MS0 predicts that LaBiO₃ (No. 148) (remark: doubtful: it includes the strain energy of another functional's geometry) has a formation energy of -2.41 eV per atom. r2SCAN-L predicts that BaPt₃As (No. 63) (remark: doubtful: it includes the strain energy of another functional's geometry) has a formation energy of -0.69 eV per atom. revTPSS gives RuPd3Si4 (Pm) (remark: doubtful: it includes the strain energy of another functional's geometry) a formation energy of -0.64 eV per atom. MS2 gives MgGeSbAs (No. 24) a formation energy of -0.18 eV per atom. r2SCAN+rVV10 predicts that ZnCdSn₂As₄ (No. 1) (remark: doubtful: it includes the strain energy of another functional's geometry) has a formation energy of -0.20 eV per atom. r²SCAN gives Ca4PdIn (C2/c) a formation energy of -0.47 eV per atom. r²SCAN gives Ba₆Zn₂HgIn₃ (No. 71) a formation energy of -0.42 eV per atom. PBEsol gives NiPt₇Al₄ (No. 6) a formation energy of -0.83 eV per atom. HSE06 gives Sc₄SnC₂Se (No. 187) (remark: doubtful: it includes the strain energy of another functional's geometry) a formation energy of -1.10 eV per atom. r²SCAN gives ZnAlNO (No. 29) a formation energy of -1.73 eV per atom. rSCAN predicts that Si₄GeCSn₂ (No. 6) has a formation energy of 0.36 eV per atom. r²SCAN predicts that ScZr2Al (P4/mmm) has a formation energy of -0.29 eV per atom. MACE-MPA-0 (machine-learned potential) gives PtNi₂Cu₃ (No. 8) a formation energy of -0.03 eV per atom. PET-MAD-S 1.6 (machine-learned potential) predicts that Ca2BN2F (Pnma) has a formation energy of -2.13 eV per atom. PBEsol+D3(BJ) predicts that AgSnBi (No. 166) (remark: doubtful: it includes the strain energy of another functional's geometry) has a formation energy of 0.12 eV per atom. N12 predicts that Ni₇Ge₂Si (No. 139) (remark: doubtful: it includes the strain energy of another functional's geometry) has a formation energy of -0.40 eV per atom. PBEsol gives SbIn₃S₆ (No. 11) a formation energy of -0.50 eV per atom. rVV10 gives WMo₄S₄Se₆ (No. 8) a formation energy of -0.72 eV per atom. r²SCAN gives HgZn₃S₃Te (No. 156) a formation energy of -0.63 eV per atom. PET-OMat-S (machine-learned potential) gives Ti₃Pt₄Si₄ (No. 71) a formation energy of -0.85 eV per atom. PBEsol predicts that LiNbO₂ (No. 160) has a formation energy of -2.47 eV per atom. GAM predicts that ZnAlGaSe₄ (No. 74) has a formation energy of -0.31 eV per atom. PBEsol predicts that Hg2MgZn7Se2Te8 (Cm) has a formation energy of -0.42 eV per atom. r2SCAN+SOC gives Au₅BiS₄ (No. 2) (remark: doubtful: it includes the strain energy of another functional's geometry) a formation energy of -0.07 eV per atom.